Computed values

1. Ta₃C₂ in No. 164: r2SCAN bare Drude plasma energy 4.41 eV, minimum unscreened ħω_p over polarizations 3.86 eV, lowest plasmon excitation energy 22.93 eV, fraction of incident sunlight absorbed by an opaque specimen 44 %, VLT (10 nm film) 23 %, spectral width of the indefinite-permittivity range 0.00 eV
2. WCo₅ in No. 189: r2SCAN bare Drude plasma energy 3.99 eV, minimum unscreened ħω_p over polarizations 3.80 eV, lowest plasmon excitation energy 15.51 eV, fraction of incident sunlight absorbed by an opaque specimen 37 %, VLT (10 nm film) 13 %, spectral width of the indefinite-permittivity range 0.00 eV
3. La₆Pt₅ in No. 12: r2SCAN bare Drude plasma energy 2.98 eV, minimum unscreened ħω_p over polarizations 2.73 eV, lowest plasmon excitation energy 2.57 eV, spectral width of the transmission window above the plasmon 0.00 eV, localised surface plasmon Q factor (−ε1/ε2) for 633 nm light 0.78, fraction of incident sunlight absorbed by an opaque specimen 42 %
4. BaZn₃Ga₂ in No. 12: r2SCAN bare Drude plasma energy 4.09 eV, minimum unscreened ħω_p over polarizations 3.24 eV, lowest plasmon excitation energy 11.52 eV, fraction of incident sunlight absorbed by an opaque specimen 37 %, VLT (10 nm film) 13 %, spectral width of the indefinite-permittivity range 0.00 eV